{"formula": "Zn₂SnSiP₄", "sg": "I4̄", "xc": "r²SCAN", "net magnetization [Bohr magnetons per atom]": 0.00}
{"formula": "Gd2W4O15", "sg": "P21/c", "xc": "BEEF-vdW", "remark": "the magnetic order is undecided", "net magnetization [Bohr magnetons per atom]": 0.00}
{"formula": "CdGaSbS", "sg": "Pca2₁", "xc": "r2SCAN+rVV10", "net magnetization [Bohr magnetons per atom]": 0.00}
{"formula": "Mg2ZnSe2S", "sg": "Cmc21", "xc": "r²SCAN", "net magnetization [Bohr magnetons per atom]": 0.00}
{"formula": "La₃VO₆", "sg": "Cmc2₁", "xc": "r2SCAN+U", "remark": "the magnetic order is undecided", "net magnetization [Bohr magnetons per atom]": 0.20}
{"formula": "Bi₈BeIr₇O₃₂", "sg": "P1", "xc": "r2SCANh", "remark": "the magnetic order is undecided", "net magnetization [Bohr magnetons per atom]": 0.02}
{"formula": "TlZnScS₃", "sg": "Cmcm", "xc": "r2SCAN+rVV10", "net magnetization [Bohr magnetons per atom]": 0.00}
{"formula": "TlPb₁₅Se₁₆", "sg": "Im3̄m", "xc": "r2SCAN+rVV10", "net magnetization [Bohr magnetons per atom]": 0.00}